DFT results

Within GGA-PBEsol, HfZr2TiO8 in Pm (+1.2% biaxial strain in the (001) plane) (remark: doubtful) is found to have a hole eff. mass (directional harmonic avg.) of 1.676 mₑ. titanium orthosilicate (TiSiO₄) in #5 (+2% biaxial strain in the (010) plane) was studied in MACE-MPA-0 (machine-learned potential), where its V/N equals 16 A^3/atom. Pt3 Sb2 Se2 in #199 was studied in MACE-MPA-0 (machine-learned potential), where its V/N equals 22 A^3/atom. In experiments on SnS2 (hexagonal, P-3m1), the band gap is 2.3 eV. Within r²SCAN, tin(IV) sulfide (SnS₂) in #205 is found to have a theoretical energy band gap of 0.0 eV.